Simulation summary

| crystal | space group | theory | remark | result |
|---|---|---|---|---|
| tetragonal Be$_2$GeSiN$_4$ | I$\bar{4}$ | r2SCANh | - | calculated least direct gap 4.88 eV; density 4.18 g/cm³; energy above competing phases 7 meV/atom |
| tetragonal Li$_2$BeF$_4$ | I$\bar{4}$2m | r2SCANh | - | calculated band gap 9.77 eV |
| monoclinic Bi$_2$MnFeO$_6$ | Pc | r2SCAN+U | - | formation energy -1.59 eV per atom |
| orthorhombic LaThTe$_2$Cl$_3$ | Cmcm | r2SCAN+rVV10 | - | volume 28.4 Å³ per atom |
| tetragonal MnCuAl$_2$ | P4/mmm | DFT (r2SCAN) | - | density 5.37 g/cm³; energy above competing phases -2 meV/atom; cohesive energy 3.86 eV/atom; states at Fermi level 0.30 per eV per atom |
| cubic CeOs$_2$ | Fd$\bar{3}$m | DFT (r2SCAN) | - | shear modulus 24 GPa; Young's modulus 70 GPa |
| monoclinic NaMn$_2$CrO$_6$ | C2/m | r2SCAN+rVV10 | - | shear modulus 53 GPa; Young's modulus 131 GPa |
| monoclinic CoF$_4$ | P2$_1$/c | r2SCAN+U | the magnetic order is undecided | largest atomic moment 2.29 μB; magnetisation 0.00 T; lead of parallel spins over the best other order 0.0 meV per magnetic atom |
| Mn4Ge | I4/m | DFT (r2SCAN) | - | volume 14.2 Å³ per atom |
| tetragonal RbCuF$_4$ | P4/nmm | DFT (r2SCAN) | - | largest atomic moment 1.09 μB; magnetisation 0.00 T; lead of parallel spins over the best other order -230 meV per magnetic atom |
| orthorhombic Na$_5$CoO$_4$ | Pmmn | DFT-PBE | - | formation energy -1.23 eV per atom |
| orthorhombic KBiFe$_2$O$_5$ | Cmc2$_1$ | r2SCAN+rVV10 | - | density 5.60 g/cm³; energy above competing phases 35 meV/atom; cohesive energy 4.71 eV/atom |